Task: estimate the PET-OMAD-S (machine-learned potential) result for B$_{2}$NP [I-42d, no. 122] (ε_[100] = -2%, uniaxial).
Answer: energy relative to the unstrained structure 4.653 meV atom⁻¹ and uniaxial stress (tension positive) -8.550 GPa

Q: What does r2SCAN meta-GGA give for Be$_{2}$ZnSe$_{3}$ [Cc, no. 9] (+3.6% (001) biaxial strain)?
A: The energy relative to the unstrained structure is 24.34 meV atom⁻¹ and the average in-plane normal stress (+ tensile, − compressive) is 5.379 GPa.

Task: estimate the Stillinger-Weber (force field) result for Zn$_{3}$S$_{2}$Se [P3m1, no. 156] (+1.5% (0001) biaxial strain).
Answer: energy relative to the unstrained structure 3.803 meV atom⁻¹ and average in-plane normal stress (+ tensile, − compressive) 1.951 GPa

Q: What does r2SCAN meta-GGA give for GaAl$_{3}$N$_{4}$ [P-4m2, no. 115] (-1.2% (001) biaxial strain)?
A: The energy relative to the unstrained structure is 3.028 meV atom⁻¹ and the average in-plane normal stress (+ tensile, − compressive) is -3.677 GPa.

Q: What does r2SCAN+SOC give for lead(IV) sulfide (PbS$_{2}$) [I4/mcm, no. 140] (ε_[100] = +3.6%, uniaxial)?
A: The energy relative to the unstrained structure is 3.083 meV atom⁻¹ and the uniaxial stress (tension positive) is 1.176 GPa.

Q: What does PBEsol+D3 give for wurtzite indium(III) phosphide (ε_[1-100] = +1.5%, uniaxial)?
A: The energy relative to the unstrained structure is 1.510 meV atom⁻¹ and the uniaxial stress (tension positive) is 1.277 GPa.

Q: What does PET-OMAD-S (machine-learned potential) give for ramsdellite-type titania (-1.2% (100) biaxial strain)?
A: The energy relative to the unstrained structure is 2.178 meV atom⁻¹ and the average in-plane normal stress (+ tensile, − compressive) is -2.715 GPa.

Q: What does DFT (PBEsol) give for In$_{2}$GaN$_{3}$ [P-3m1, no. 164] (-1% (0001) biaxial strain)?
A: The energy relative to the unstrained structure is 3.301 meV atom⁻¹ and the average in-plane normal stress (+ tensile, − compressive) is -4.444 GPa.

Q: What does DFT (PBEsol) give for HgZn$_{3}$Se$_{2}$Te$_{2}$ [R3m, no. 160] (ε_[1-100] = +2%, uniaxial)?
A: The energy relative to the unstrained structure is 1.704 meV atom⁻¹ and the uniaxial stress (tension positive) is 1.080 GPa.

Task: estimate the r2SCAN meta-GGA result for ScAlN$_{2}$ [P4/mmm, no. 123] (+3.6% (001) biaxial strain).
Answer: energy relative to the unstrained structure 31.95 meV atom⁻¹ and average in-plane normal stress (+ tensile, − compressive) 13.25 GPa

Task: estimate the r2SCAN+rVV10 result for In$_{5}$GaAs$_{2}$Sb$_{4}$ [C2, no. 5] (+4.5% (001) biaxial strain).
Answer: energy relative to the unstrained structure 31.76 meV atom⁻¹ and average in-plane normal stress (+ tensile, − compressive) 3.470 GPa

Q: What does HSE06 hybrid DFT give for MgYAuGa [F-43m, no. 216] (ε_[110] = +1%, uniaxial)?
A: The energy relative to the unstrained structure is 0.526 meV atom⁻¹ and the uniaxial stress (tension positive) is 0.825 GPa.